Calculated properties

compound & space group & case & theory & remark & WF [eV] \\
\hline
Sr2P & R-3m & (11-20) surface, 4.5 Å film & DFT-r2SCAN & - & 2.6 \\
(10$\bar{1}$0) Sr$_3$PdSn$_3$Bi$_2$ surface & P$\bar{6}$2m & 21.2 Å film & BEEF-vdW & - & 3.2 \\
(001) Nb$_5$Ru$_6$Pt surface & Immm & 6.3 Å film & HISS & - & 4.8 \\
(110) NbIr$_4$Al$_5$ surface & P4/mmm & 6.3 Å film & DFT-PBEsol & - & 4.9 \\
(110) ScHfRhZn surface & P4mm & 9.1 Å film & r2SCAN+SOC & - & 4.0 \\
(11$\bar{2}$0) BaYZn$_2$Ge$_2$ surface & P$\bar{3}$m1 & 8.5 Å film & DFT-HSE06 & - & 3.2 \\
Ni$_2$Sn$_3$ & - & (0001)-oriented slab, about 12 Å thick & DFT (LDA) & - & 4.1 \\
(001) Ir$_5$Al$_6$ surface & Immm & 6.3 Å film & DFT-PBEsol & - & 4.9 \\
(010) MgPt$_2$Si$_2$ surface & C2/m & 13.7 Å film & DFT-r2SCAN & - & 4.4 \\
YZnPS & - & Br atom occupying a S lattice site (BrS) in a sheet, 1 in 8 & HLE17 & doubtful & 5.6 \\
(010) V$_3$W$_3$Cr$_2$ surface & Immm & 8.5 Å film & GAM & - & 4.6 \\
Ru3Ni & P-6m2 & (11-20) surface, 6.7 Å film & EV93 & - & 3.9 \\